First-principles data

According to transition-state theory on r2SCAN+rVV10, the reaction Si-O + HCl → Si-Cl + H-O of one molecule with one Si-O bond in organosilicate glass (SiCOH) with two methyl groups to three Si (modelled as Si27C18O45H54) (at one 1.62 Å bond picked as typical, with the attacked Si bonded to 4 O, and the leaving O to 2 Si at an angle of 139° to the bond) (remark: not checked against measurements; the glass is a bond-switching model; rough, as the saddle's unstable mode wasn't resolved; no tunnelling or back reaction) has a log10 of the prefactor in s⁻¹ (including the zero-point term, 25 °C) of 11.2, a log10 of the rate constant in s⁻¹ (once the molecule is beside the bond, 400 °C) of -0.8, a log10 of the rate per bond in s⁻¹ (in equilibrium with the gas at 1 bar, 400 °C) of -4.9, a log10 of the prefactor in s⁻¹ (including the zero-point term, 400 °C) of 11.5, a log10 of the rate constant in s⁻¹ (once the molecule is beside the bond, 900 °C) of 4.5 and a log10 of the rate per bond in s⁻¹ (in equilibrium with the gas at 1 bar, 900 °C) of -0.5.
At the transition-state theory on r2SCAN+rVV10 level, the reaction Si-C + HF → Si-F + H-C of one molecule with one Si-C bond in amorphous SiOCN with 11% H (modelled as Si40O40N18C10H14) (at one 1.86 Å bond picked as typical, with the attacked Si bonded to 2 O, 1 N and 1 C, and the leaving C to 2 H and 2 Si at angles of 109°, 110° and 112° to the bond) (remark: not checked against measurements; the glass is a bond-switching model; no tunnelling or back reaction) shows a log10 of the prefactor in s⁻¹ (including the zero-point term, 900 °C) of 12.7.
According to transition-state theory on r2SCAN+rVV10, the reaction Si-C + CH3OH → Si-OCH3 + H-C of one molecule with one Si-C bond in non-crystalline SiCN hydrogenated to 39 at.% H (cell formula Si<sub>36</sub>N<sub>22</sub>C<sub>28</sub>H<sub>54</sub>) (one bond selected for low E<sub>TS</sub>, r = 1.96 Å, θ(Si–C–X) = 102°/111°/121°, nearest neighbors of attacked Si: 1 N and 3 C, of leaving C: 1 H and 3 Si) (remark: not checked against measurements; the glass is a bond-switching model; no tunnelling or back reaction) has a log10 of the prefactor in s⁻¹ (including the zero-point term, 25 °C) of 12.3, a log10 of the rate constant in s⁻¹ (once the molecule is beside the bond, 400 °C) of 4.8, a log10 of the rate per bond in s⁻¹ (in equilibrium with the gas at 1 bar, 400 °C) of -1.9, a log10 of the prefactor in s⁻¹ (including the zero-point term, 400 °C) of 11.9, a log10 of the rate constant in s⁻¹ (once the molecule is beside the bond, 900 °C) of 7.7 and a log10 of the rate per bond in s⁻¹ (in equilibrium with the gas at 1 bar, 900 °C) of 0.6.
According to transition-state theory on r2SCAN+rVV10, the reaction P-O + H2 → P-H + H-O of one molecule with one P-O bond in Si<sub>28</sub>B<sub>6</sub>P<sub>4</sub>O<sub>75</sub> model of BPSG with three B and two P for every 14 Si (P–O scission at a site chosen as representative, 1.56 Å bond, target P bound to 4 O, leaving-group O shared by 1 P and 1 Si with a bridging angle of 143°) (remark: not checked against measurements; the glass is a bond-switching model; other bonds change too; the highest of 2 saddles; the H passes by way of another atom; a higher saddle may lie on the way; no tunnelling or back reaction) has a log10 of the prefactor in s⁻¹ (including the zero-point term, 25 °C) of 13.1, a log10 of the rate constant in s⁻¹ (once the molecule is beside the bond, 400 °C) of -1.5, a log10 of the rate per bond in s⁻¹ (in equilibrium with the gas at 1 bar, 400 °C) of -10.1, a log10 of the prefactor in s⁻¹ (including the zero-point term, 400 °C) of 12.6, a log10 of the rate constant in s⁻¹ (once the molecule is beside the bond, 900 °C) of 4.3 and a log10 of the rate per bond in s⁻¹ (in equilibrium with the gas at 1 bar, 900 °C) of -3.0.
At the transition-state theory on r2SCAN+rVV10 level, the reaction Si-O + H2O → Si-OH + H-O of one molecule with one Si-O bond in a-SiO<sub>2</sub> (normal density, bond-switching model) (site selected as typical, Si–O distance 1.6 Å, first shell of 4 O for the attacked Si and 2 Si for the leaving O, Si–O–Si = 156°) (remark: not checked against measurements; the glass is a bond-switching model; no tunnelling or back reaction) shows a log10 of the prefactor in s⁻¹ (including the zero-point term, 900 °C) of 11.8.
According to transition-state theory on r2SCAN+rVV10, the reaction Si-H + H2 → Si-H + H2 of one molecule with one Si-H bond in amorphous SiN:H network in which H makes up 20% of the atoms (Si<sub>44</sub>N<sub>62</sub>H<sub>26</sub> cell) (single representative site, d(Si–H) = 1.45 Å, attacked Si coordination: 1 H + 3 N, leaving H coordination: 1 Si) (remark: not checked against measurements; the glass is a bond-switching model; a higher saddle may lie on the way; no tunnelling or back reaction) has a log10 of the prefactor in s⁻¹ (including the zero-point term, 25 °C) of 12.7, a log10 of the rate constant in s⁻¹ (once the molecule is beside the bond, 400 °C) of -3.5, a log10 of the rate per bond in s⁻¹ (in equilibrium with the gas at 1 bar, 400 °C) of -14.3, a log10 of the prefactor in s⁻¹ (including the zero-point term, 400 °C) of 12.5, a log10 of the rate constant in s⁻¹ (once the molecule is beside the bond, 900 °C) of 3.1 and a log10 of the rate per bond in s⁻¹ (in equilibrium with the gas at 1 bar, 900 °C) of -5.6.
At the transition-state theory on r2SCAN+rVV10 level, the reaction Si-F + HF → Si-F + HF of one molecule with one Si-F bond in FSG (SiOF) with 7 at.% F (modeled as Si<sub>36</sub>F<sub>8</sub>O<sub>68</sub>) (single 1.58 Å bond chosen as typical, d(Si–F) = 1.58 Å and d(Si–O) = 1.60, 1.61, 1.61 Å at the attacked Si, leaving F coordinated to 1 Si) (remark: not checked against measurements; the glass is a bond-switching model; no tunnelling or back reaction) shows a log10 of the prefactor in s⁻¹ (including the zero-point term, 25 °C) of 12.9, a log10 of the rate constant in s⁻¹ (once the molecule is beside the bond, 400 °C) of 0.7, a log10 of the rate per bond in s⁻¹ (in equilibrium with the gas at 1 bar, 400 °C) of -2.5, a log10 of the prefactor in s⁻¹ (including the zero-point term, 400 °C) of 12.1, a log10 of the rate constant in s⁻¹ (once the molecule is beside the bond, 900 °C) of 5.3 and a log10 of the rate per bond in s⁻¹ (in equilibrium with the gas at 1 bar, 900 °C) of 1.1.
According to transition-state theory on r2SCAN+rVV10, the reaction P=O + HF → P(F)-OH of one molecule with one P=O bond in P-doped silica glass (PSG, atomic P/Si = 1/8, Si<sub>32</sub>P<sub>4</sub>O<sub>74</sub> supercell) (at one representative 1.45 Å bond, attacked P with P–O bond lengths of 1.45, 1.57, 1.57 and 1.58 Å, double-bonded O bound to 1 P) (remark: not checked against measurements; the glass is a bond-switching model; no tunnelling or back reaction) has a log10 of the prefactor in s⁻¹ (including the zero-point term, 25 °C) of 12.7, a log10 of the rate constant in s⁻¹ (once the molecule is beside the bond, 400 °C) of 2.8, a log10 of the rate per bond in s⁻¹ (in equilibrium with the gas at 1 bar, 400 °C) of 1.5, a log10 of the prefactor in s⁻¹ (including the zero-point term, 400 °C) of 12.4, a log10 of the rate constant in s⁻¹ (once the molecule is beside the bond, 900 °C) of 6.8 and a log10 of the rate per bond in s⁻¹ (in equilibrium with the gas at 1 bar, 900 °C) of 3.3.